Calculated properties

Within RPBE, Ta_Fe at the 1/2⟨111⟩ edge dislocation in Fe (space group Im3̄m, cubic) (1/2⟨111⟩(110) slip system, dislocation line along ⟨112⟩, one defect every 7.0 Å along the dislocation) is found to have a distance between Ta and its closest neighboring atom in the bulk of 2.54 Å and a Lowdin charge of Ta, bulk of -0.19 e.
Within DFT-r2SCAN, one excess Ta atom in methyl-terminated silicate glass (SiCOH) having 2 methyl groups per 3 Si atoms (defect charge +2, energetically preferred site of each cell, arithmetic mean over cells) (remark: this method missed its lab check; the glass is a bond-switching model) is found to have a dNN of Ta of 1.72 Å.